DFT results

r²SCAN+rVV10 with HSE06 band edges predicts that 1L-PtSe2 in contact with ruthenium (10-10) (remark: the sheet didn't stay whole; this method failed a lab check: a barrier's change between two contacts, against spectra) has a Schottky barrier Φ_n of 1.26 eV and a Schottky barrier Φ_p of 0.480 eV.

r²SCAN+rVV10 gives trigonal zirconium diselenide (0001) with a trigonal hafnium diselenide (0001) overlayer an interfacial work of separation of 0.318 J/m², a shortest interatomic distance across the interface of 3.74 angstrom and a potential step due to the interface dipole of -0.0360 eV.

r²SCAN+rVV10 with HSE06 band edges gives a cubic lanthanum aluminate (110)/anosovite-type tantalum(V) nitride (001) heterostructure a valence band offset (film relative to the substrate) of -1.22 eV and a conduction band offset (film relative to the substrate) of 1.41 eV.

r²SCAN+rVV10 with HSE06 band edges gives hexagonal tungsten carbide (11-20)/cubic carbon (110), fit 4 (remark: this method failed a lab check: a barrier's change between two metals on one substrate) a Schottky barrier Φ_n of 4.10 eV and a Schottky barrier Φ_p of 1.20 eV.